{"formula": "YScInN3", "sg": "Imm2", "case": "Ti substituting for In, 1 in 9", "xc": "DFT (PBE)", "substitution energy [eV]": -3.26}
{"formula": "GaBP2", "sg": "R3m, No. 160", "case": "Si-for-Ga substitution (Si_Ga), 1-in-7 replacement", "xc": "DFT (LDA)", "remark": "doubtful: it includes the strain energy of another functional's geometry", "substitution energy [eV]": 0.27}
{"formula": "TiTaAl4", "sg": "Amm2, No. 38", "case": "Ge-for-Al substitution (Ge_Al) (site 3 of 4), 1-in-24 replacement", "xc": "PET-OMat-S (machine-learned potential)", "substitution energy [eV]": 0.45}
{"formula": "RuCo2NiSi8", "sg": "P4/mmm, No. 123", "case": "Zn-for-Co substitution (Zn_Co), 1-in-4 replacement", "xc": "SevenNet-l3i5 (machine-learned potential)", "substitution energy [eV]": 2.14}
{"formula": "CrAsBr", "sg": "P3m1, No. 156", "case": "S-for-Br substitution (S_Br), 1-in-9 replacement", "xc": "rev-vdW-DF2", "substitution energy [eV]": 0.13}
{"formula": "Heusler NbRu2Al", "case": "Ti-for-Nb substitution (Ti_Nb), 1-in-8 replacement", "xc": "DFT (PBEsol)", "substitution energy [eV]": -0.65}
{"formula": "body-centered tetragonal Li3BN2", "case": "C-for-N substitution (C_N), 1-in-8 replacement", "xc": "MACE-MPA-0 (machine-learned potential)", "substitution energy [eV]": 3.00}
{"formula": "AlB2-type YB2", "sg": "P6/mmm", "case": "C substituting for B, under -1% of biaxial strain in the (0001) plane, 1 in 16", "xc": "MACE-MPA-0 (machine-learned potential)", "substitution energy [eV]": 0.51}
{"formula": "TiSnS2Se2", "sg": "P3m1, No. 156", "case": "Ta-for-Ti substitution (Ta_Ti), 1-in-4 replacement", "xc": "r2SCAN+rVV10", "substitution energy [eV]": 1.06}
{"formula": "ordered Mg0.375Zn0.625O", "sg": "Cm, No. 8", "case": "Ag-for-Zn substitution (Ag_Zn) (site 4 of 4), 1-in-10 replacement", "xc": "DFT (PBE)", "substitution energy [eV]": 3.86}
{"formula": "GeSb2Se2Te2", "sg": "R3m, No. 160", "case": "Bi-for-Sb substitution (Bi_Sb) (site 2 of 2), 1-in-8 replacement", "xc": "SevenNet-0 (machine-learned potential)", "remark": "doubtful: it includes the strain energy of another functional's geometry", "substitution energy [eV]": -0.33}
{"formula": "Si3C", "sg": "P-4m2", "case": "P substituting for Si (next to 2 C), 1 in 24", "xc": "WC", "remark": "doubtful: it includes the strain energy of another functional's geometry", "substitution energy [eV]": 0.53}
{"formula": "Sc2InN3", "sg": "P-3m1, No. 164", "case": "Si-for-N substitution (Si_N) (next to 3 In and 3 Sc), 1-in-12 replacement", "xc": "DFT (PBE)", "substitution energy [eV]": 5.34}
{"formula": "CuInS2", "sg": "P63/mmc, No. 194", "case": "Zn-for-In substitution (Zn_In), 1-in-8 replacement", "xc": "PET-OMat-S (machine-learned potential)", "substitution energy [eV]": 0.81}
{"formula": "ordered In0.5Ga0.5Se", "sg": "P3m1, No. 156", "case": "Zn-for-Ga substitution (Zn_Ga) (site 1 of 2), 1-in-8 replacement", "xc": "PBE+D3(BJ)", "remark": "doubtful", "substitution energy [eV]": 0.50}
{"formula": "CdAs2", "sg": "I4122, No. 98", "case": "In-for-Cd substitution (In_Cd), 1-in-8 replacement", "xc": "SCAN", "remark": "doubtful: it includes the strain energy of another functional's geometry", "substitution energy [eV]": 0.31}